DFT results

- NiSi (space group Pnma), unsupported (001) film with a thickness of 0.84 nm, made, 12-atomic-layer slab, Si-terminated on both sides, unrelaxed spacing of 0.59 Å to the subsurface Ni layer, ordered F adlayer of 5.9 atoms/nm² on the top surface: RPBE on rescaled r2SCAN geometries (remark: not checked against measurements) energy of adsorption per fluorine atom from 1/2 F₂, negative when bound, neglecting zero-point vibrations -4.24 eV
- SiBrN(CH₃)₂(ads) → N(CH₃)₂(ads) + SiBr(ads) on hexagonal MoSi₂(101̄1) (Si termination): rev-vdW-DF2 (remark: not checked against measurements) ΔE of reaction with adsorbates at infinite separation -0.02 eV